At the HSE level, Ca4Te3S (P-4m2) shows a calculated smallest direct band-gap energy Eg,dir of 3.52 eV. According to Eliashberg theory (on r2SCAN's linear response, with PBEsol's spin-orbit correction), AgSn3Se4 (Cmmm) has a clean-limit coherence length (r2SCAN, with any SOC correction) of 53 nm, a λ × mean-squared phonon energy of 96.8 meV² and a logarithmic average phonon frequency ω_log in r2SCAN, including any spin-orbit correction of 8.0 meV. According to r²SCAN, the (001) surface of Ni3Pt2B2 (C2/m) (no spin) has a work function φ of 4.68 eV. According to r²SCAN, the orthorhombic perovskite LaYO₃(100) surface has an IP of 5.38 eV. According to Meep, on r2SCAN+rVV10, GaPbBi (I4mm, tetragonal) has a contrast for dense lines and spaces on the mask of 94.1 % and a mask's best-focus shift between two pitches of 19.3 nm. According to GGA-PBEsol, HfTi₄N (C2/c, monoclinic) has an enthalpy of formation of -0.69 eV atom⁻¹. At the Ziman's formula (on r2SCAN's electron-phonon coupling, with PBEsol's spin-orbit correction) level, InHf4N3 (P-6m2) (spin-orbit: if heavy) shows a temperature coefficient of the phonon-limited resistivity at room temperature (r2SCAN, with any spin-orbit correction) of 0.430 % per K. According to r²SCAN, the Mg₂HgTe₃(133̄) surface (Cc, monoclinic) has a surface energy per unit area of 0.30 J/m². According to r²SCAN, Ag₂In (C2/c, monoclinic) has a r2SCAN electron-phonon resistivity at room temperature in the lowest-resistivity direction, including any SOC correction of 6.76 μΩ-cm. At the derived from AMSET without the carriers' screening of phonons (r2SCAN's bands fitted to HSE06's, with spin-orbit coupling), and from the phonons' Boltzmann equation (r2SCAN) level, Y₄Al₄O₁₁ (P1, triclinic) shows a ZT_max (n-type, T = 900 K, κph scaled from 300 K) of 0.0404. According to r²SCAN, the LaMg₂Ni₉(101̄7) surface (R3̄m, rhombohedral) has a surface energy per unit area of 1.89 J/m². According to r²SCAN, ScPdSi (Pnma, orthorhombic) has a cell volume per atom of 16.5 Å³ per atom. At the r2SCAN+rVV10 level, Li₂CdGe (Fm3̄m, cubic) shows an a-axis plasma frequency of 6.51 eV, an ωp (E ∥ b) of 6.51 eV, a plasma frequency along the c axis of 6.51 eV and a largest principal value of the plasma frequency tensor of 6.51 eV. According to r2SCAN, from the optical spectrum, Ca₄Au₅Ge₃ (Cm, monoclinic) has a plasma frequency of the conduction electrons of 2.67 eV. According to r²SCAN, monticellite (CaMgSiO₄) (Pnma, orthorhombic) has an enthalpy of formation of -3.22 eV atom⁻¹. Experimentally, CaMgSiO4 (Pnma) has a formation enthalpy of -2262.7 kJ/mol (monticellite, 298.15 K). At the Meep, on r2SCAN level, Fe4AlSi3 (P4/mmm) shows a wire-grid extinction ratio (ER) at λ = 365 nm of 26.1 dB and a transmission of the wire grid at 365 nm of 65 %. According to G0W0 from r2SCAN (with r2SCAN's spin-orbit coupling added), BiInTeO6 (P-31c) has a minimum vertical band gap from one-shot GW with spin-orbit coupling of 3.82 eV and a lowest direct bandgap relative to the fundamental bandgap (one-shot GW with spin-orbit interaction) of 0.34 eV. At the r²SCAN level, BaGa₂As₂O₇ (R32, rhombohedral) shows an enthalpy of formation of -2.02 eV atom⁻¹. At the r²SCAN level, BiRhS (P2₁3, cubic) shows a cell volume per atom of 19.7 Å³ per atom. At the r2SCAN+rVV10 level, Ag₂GeTe₂Se (Imm2, orthorhombic) shows a magnetization M of 0.00 μB/atom. At the phonons at Γ and the response to a field (r2SCAN+rVV10) level, Mg₂AsN₃ (Cmc2₁, orthorhombic) shows an εs (AMSET input) of 8.6 and an effective polar optical phonon energy ħω_po of 90 meV. According to r2SCAN0, β-Ga2O3 (C2/m) has a static dielectric constant of 10.2. In the lab, it shows a static permittivity of 10 (β, monoclinic). According to r²SCAN, HgTeO₄ (C2/c, monoclinic) has a G-modulus of 26 GPa and a modulus of elasticity of 64 GPa. According to r²SCAN, Nd₂Co₂Al (Immm, orthorhombic) (remark: 4f moments left out) has a maximum magnetic moment on an individual atom of 1.51 μB, a saturation magnetisation μ_0M_s of 0.26 T, a magnitude of the spin polarisation P at the Fermi energy of 8 % and an energy by which FM order is favored over the best competing order of 6 meV per magnetic atom.